Computed values

compound & symmetry & method & result \\
\hline
Sc$_{4}$FeGa$_{12}$ & Im$\bar{3}$m, cubic & r²SCAN & energy of formation -0.48 eV per atom \\
CsInO$_{2}$ & I$\bar{4}$2d, tetragonal & r²SCAN & theoretical least direct gap 2.48 eV \\
C$_{9}$H$_{13}$ClCuN$_{2}$O$_{3}$ & P2$_{1}$, monoclinic & r²SCAN+rVV10 & nearest neighbours (H–O) 0.98 Å; nearest neighbours (H–C) 1.08 Å; nearest neighbours (C–O) 1.27 Å; nearest neighbours (N–C) 1.31 Å; nearest neighbours (N–Cu) 1.91 Å; nearest neighbours (Cu–Cl) 2.22 Å \\
PdPtCu$_{2}$ & P4/mmm, tetragonal & r²SCAN & absorption of a small sphere in water (400 to 700 nm) 18 μm²/μm³; absorption of a small sphere in water (700 to 1350 nm) 4.2 μm²/μm³ \\
CrNpF$_{6}$ & R$\bar{3}$, rhombohedral & r²SCAN+U shifted to the HSE06 gap & theoretical onset above band gap 0.01 eV; onset of direct absorption at 10 per μm 2.60 eV; direct absorption at 589 nm 0.00 per μm; efficiency of an ideal solar cell 0.5 μm thick by direct absorption 11.1 % \\
La2MnAuC & P4/mmm & r²SCAN & volume 22.4 Å³ per atom \\
B2 DyAl & - & r²SCAN & energy of formation -0.45 eV per atom \\
K$_{2}$BiInO$_{4}$ & P2/m, monoclinic & HSE06 & theoretical band gap 2.68 eV \\
Na$_{2}$MnGaF$_{8}$ & Cmmm, orthorhombic & r²SCAN+U shifted to the HSE06 gap & refractive index at 589 nm (along a) 1.49; refractive index at 589 nm (along b) 1.40; refractive index at 589 nm (along c) 1.45 \\
Cs$_{2}$VAs$_{2}$ & Ibam, orthorhombic & r²SCAN+rVV10 & electrons per atom (filled shells, Cs 5p) 5.9; band centre from the valence band top (filled shells, Cs 5p) -9.49 eV; electrons per atom (filled shells, V 3d) 3.8; band centre from the valence band top (filled shells, V 3d) -1.49 eV; electrons per atom (filled shells, As 4s) 1.7; band centre from the valence band top (filled shells, As 4s) -9.97 eV \\
Hf$_{3}$Co$_{2}$Zn & P4/mmm, tetragonal & r²SCAN & quadrupole coupling size (Zn) 2.52 MHz; highest NQR line (Zn) 0.755 MHz \\
Ba$_{3}$P$_{3}$N$_{7}$ & P2/c, monoclinic & r²SCAN & volume 15.1 Å³ per atom \\
Sc$_{3}$PtGa$_{2}$Al$_{3}$ & P$\bar{6}$2m, hexagonal & r²SCAN & permittivity at 633 nm (ε1) 7.2; permittivity at 633 nm (ε2) 26 \\
VWCr & I4mm, tetragonal & r²SCAN & shear modulus 110 GPa; Young's modulus 290 GPa; Poisson ratio 0.32; density 11.8 g/cm³; hydrostatic bulk modulus 264 GPa; universal anisotropy index 0.34 \\
MnSnF$_{4}$ & C2, monoclinic & r²SCAN+U+rVV10 & energy of formation -2.65 eV per atom \\
YBiCr2O8 & F222 & r²SCAN+U & elastic constant (C44) 76.2 GPa; elastic constant (C55) 44.8 GPa; elastic constant (C66) 43.6 GPa \\